Computed values

formula	system	functional	remark	result
amorphous In-Ga-Zn oxide (In:Ga:Zn = 1:1:4)	O atom (bonded to 1 Ga and 3 Zn; 3.62 Å from the defect) at interstitial H (charge +1; as a hydroxyl; nearest metals Zn at 2.3 Å, Zn at 2.4 Å, Zn at 2.4 Å, In at 2.5 Å and Zn at 2.6 Å)	HSE06 on r2SCAN geometries	such values missed their lab check; a learned potential made the glass; includes a lasting rearrangement of the glass	¹⁷O quadrupolar coupling constant C_Q -1.71 MHz
amorphous InGaZnO4 (cooled at 3 K/ps)	O atom (bonded to 3 In and 1 Ga at 1.92 to 2.42 Å), defect-free, quenched sample 7	r2SCAN with semicore states	such values missed their lab check; a learned potential made the glass	¹⁷O quadrupolar coupling constant C_Q -2.89 MHz
amorphous In-Ga-Zn-O (In:Ga:Zn = 10:1:1)	O atom (bonded to 3 In at 2.09 to 2.21 Å), quenched, defect-free, sample ID 1	LAK on r2SCAN geometries	such values missed their lab check; a learned potential made the glass	¹⁷O quadrupolar coupling constant C_Q 3.93 MHz
amorphous In-Ga-Zn-O (In:Ga:Zn = 3:1:2)	O atom (neighbours Ga at 1.87 Å (which has 4 O), Zn at 1.98 Å (4 O), Zn at 1.99 Å (4 O), In at 2.54 Å (4 O); 3.35 Å from the defect) at an O vacancy (charge 0; the missing O was bonded to 2 In and 1 Ga; nearest metals Ga at 1.5 Å, In at 1.8 Å, In at 2.5 Å, Ga at 3.4 Å and Zn at 3.5 Å)	HSE06 on r2SCAN geometries	such values missed their lab check; a learned potential made the glass; the sign means little, as η is near 1	¹⁷O quadrupolar coupling constant C_Q -2.71 MHz; asymmetry parameter η of the electric field gradient tensor 0.98
amorphous In-Ga-Zn-O (In:Ga:Zn = 2:1:1)	O atom (bonded to 3 In and 1 Ga; 2.95 Å from the defect) at an O vacancy holding two H (charge +2; as one H on metal and a hydroxyl; the missing O was bonded to 4 In; nearest metals In at 2.0 Å, In at 2.3 Å, In at 2.4 Å, In at 2.7 Å and In at 3.6 Å)	r²SCAN	such values missed their lab check; a learned potential made the glass	¹⁷O quadrupolar coupling constant C_Q 2.75 MHz; asymmetry parameter η of the electric field gradient tensor 0.83
a-InZnO (In:Zn = 5:1)	O atom (bonded to 3 In at 2.03 to 2.08 Å), quenched, defect-free, sample ID 1	LAK on r2SCAN geometries	such values missed their lab check; a learned potential made the glass	¹⁷O quadrupolar coupling constant C_Q 4.47 MHz
amorphous In-Ga-Zn-O (In:Ga:Zn = 2:1:2)	O atom (bonded to 2 In and 2 Zn; 2.70 Å from the defect) at interstitial H (charge -1; as H on metal; nearest metals Zn at 1.8 Å, In at 1.9 Å, Zn at 2.4 Å, In at 3.3 Å and Zn at 3.4 Å)	r²SCAN	such values missed their lab check; a learned potential made the glass; usually not the lowest form at this charge	¹⁷O quadrupolar coupling constant C_Q -2.81 MHz; asymmetry parameter η of the electric field gradient tensor 0.61
amorphous In-Ga-Zn-O (In:Ga:Zn = 1:2:1)	O atom (bonded to 1 In and 2 Zn; 3.04 Å from the defect) at an O vacancy (charge +2; the missing O was bonded to 1 Ga and 3 Zn; nearest metals Zn at 2.2 Å, Zn at 2.4 Å, Ga at 2.7 Å, Zn at 2.9 Å and In at 3.5 Å)	r²SCAN	such values missed their lab check; a learned potential made the glass	¹⁷O quadrupolar coupling constant C_Q 4.30 MHz; asymmetry parameter η of the electric field gradient tensor 0.19
amorphous In-Ga-Zn-O (In:Ga:Zn = 2:2:1)	O atom (bonded to 1 In, 2 Ga and 1 Zn; to 1 In and 2 Zn without the defect; 3.46 Å from the defect) at interstitial H (charge -1; as a hydroxyl; nearest metals In at 2.5 Å, Zn at 2.5 Å, In at 2.9 Å, Zn at 3.0 Å and In at 3.2 Å)	LAK on r2SCAN geometries	such values missed their lab check; a learned potential made the glass; metals trap two of the electrons, and in HSE06 such forms are almost never as stable as charge +1; includes a lasting rearrangement of the glass	¹⁷O quadrupolar coupling constant C_Q 2.94 MHz
amorphous In-Ga-Zn oxide (In:Ga:Zn = 2:1:3)	O atom (neighbours Ga at 1.90 Å (which has 5 O), Zn at 2.09 Å (5 O), In at 2.10 Å (5 O), Zn at 2.12 Å (4 O); 3.79 Å from the defect) at interstitial H (charge -1; as H on metal; nearest metals Zn at 1.6 Å, Zn at 1.9 Å, Zn at 2.8 Å, Zn at 3.0 Å and In at 3.1 Å)	r²SCAN	such values missed their lab check; a learned potential made the glass; the structure isn't a minimum in HSE06; usually not the lowest form at this charge	¹⁷O quadrupolar coupling constant C_Q 2.31 MHz; asymmetry parameter η of the electric field gradient tensor 0.29
amorphous In-Ga-Zn-O (In:Ga:Zn = 1:3:2)	O atom (bonded to 2 Ga and 1 Zn; 2.83 Å from the defect) at an O vacancy (charge +2; the missing O was bonded to 3 Ga; nearest metals Ga at 1.7 Å, Ga at 1.9 Å, Zn at 3.1 Å, Zn at 3.3 Å and Ga at 3.4 Å)	LAK on r2SCAN geometries	such values missed their lab check; a learned potential made the glass; includes a lasting rearrangement of the glass; the sign means little, as η is near 1	¹⁷O quadrupolar coupling constant C_Q -3.47 MHz
a-InGaO (In:Ga = 3:1)	O atom (bonded to 3 In and 1 Ga at 1.86 to 2.26 Å), quenched, defect-free, sample ID 2	r²SCAN	such values missed their lab check; a learned potential made the glass	¹⁷O quadrupolar coupling constant C_Q -2.29 MHz; asymmetry parameter η of the electric field gradient tensor 0.67
a-GaZnO (Ga:Zn = 1:5)	O atom (bonded to 1 Ga and 2 Zn; 3.06 Å from the defect) at interstitial H (charge +1; as a hydroxyl; nearest metals Zn at 2.4 Å, Zn at 2.6 Å, Zn at 2.6 Å, Zn at 3.0 Å and Ga at 3.0 Å)	r²SCAN	such values missed their lab check; a learned potential made the glass	¹⁷O quadrupolar coupling constant C_Q -4.46 MHz; asymmetry parameter η of the electric field gradient tensor 0.70
a-InZnO (In:Zn = 1:5)	O atom (bonded to 1 In and 3 Zn; 3.55 Å from the defect) at an O vacancy holding two H (charge +2; as one H on metal and a hydroxyl; the missing O was bonded to 1 In and 3 Zn; nearest metals Zn at 1.9 Å, Zn at 2.2 Å, In at 2.3 Å, Zn at 2.8 Å and Zn at 3.1 Å)	LAK on r2SCAN geometries	such values missed their lab check; a learned potential made the glass; the sign means little, as η is near 1	¹⁷O quadrupolar coupling constant C_Q 2.67 MHz
amorphous In-Ga-Zn oxide (In:Ga:Zn = 3:1:1)	O atom (bonded to 2 In, 1 Ga and 1 Zn; 2.48 Å from the defect) at interstitial H (charge -1; as H on metal; nearest metals In at 1.8 Å, Zn at 1.9 Å, Ga at 2.7 Å, In at 2.9 Å and In at 3.3 Å)	LAK on r2SCAN geometries	such values missed their lab check; a learned potential made the glass; usually not the lowest form at this charge	¹⁷O quadrupolar coupling constant C_Q -3.40 MHz
a-InZnO (In:Zn = 1:3)	O atom (bonded to 4 Zn; 2.70 Å from the defect) at interstitial H (charge -1; as H on metal; nearest metals Zn at 1.7 Å, Zn at 1.7 Å, Zn at 2.9 Å, In at 2.9 Å and Zn at 3.1 Å)	HSE06 on r2SCAN geometries	such values missed their lab check; a learned potential made the glass; usually not the lowest form at this charge	¹⁷O quadrupolar coupling constant C_Q 3.46 MHz
a-InGaO (In:Ga = 1:1)	O atom (bonded to 2 In and 2 Ga; 2.91 Å from the defect) at interstitial H (charge -1; as a hydroxyl; nearest metals Ga at 2.4 Å, Ga at 2.4 Å, Ga at 2.6 Å, In at 2.9 Å and In at 3.1 Å)	r²SCAN	such values missed their lab check; a learned potential made the glass; it may ionize in a larger cell; metals trap two of the electrons, and in HSE06 such forms are almost never as stable as charge +1; includes a lasting rearrangement of the glass	¹⁷O quadrupolar coupling constant C_Q 2.85 MHz; asymmetry parameter η of the electric field gradient tensor 0.17
amorphous In-Ga-Zn-O (In:Ga:Zn = 4:2:3)	O atom (bonded to 2 In, 1 Ga and 1 Zn; to 2 In and 1 Zn without the defect; 3.08 Å from the defect) at an O vacancy (charge +2; the missing O was bonded to 4 In; nearest metals In at 2.3 Å, In at 2.3 Å, In at 2.6 Å, In at 2.6 Å and In at 3.3 Å)	LAK on r2SCAN geometries	such values missed their lab check; a learned potential made the glass	¹⁷O quadrupolar coupling constant C_Q -1.81 MHz
amorphous In-Ga-Zn oxide (In:Ga:Zn = 5:1:3)	O atom (neighbours In at 2.09 Å (which has 5 O), In at 2.11 Å (5 O), In at 2.15 Å (5 O); 1.93 Å from the defect) at an O vacancy (charge +2; the missing O was bonded to 4 In; nearest metals In at 2.1 Å, In at 2.4 Å, In at 2.5 Å, In at 2.6 Å and Zn at 3.7 Å)	HSE06 on r2SCAN geometries	such values missed their lab check; a learned potential made the glass	¹⁷O quadrupolar coupling constant C_Q 5.12 MHz; asymmetry parameter η of the electric field gradient tensor 0.40
a-InZnO (In:Zn = 1:1)	O atom (bonded to 1 In and 3 Zn; 3.01 Å from the defect) at an O vacancy (charge +2; the missing O was bonded to 3 In and 1 Zn; nearest metals Zn at 2.1 Å, In at 2.4 Å, In at 2.6 Å, In at 2.7 Å and Zn at 2.8 Å)	HSE06 on r2SCAN geometries	such values missed their lab check; a learned potential made the glass	¹⁷O quadrupolar coupling constant C_Q 4.20 MHz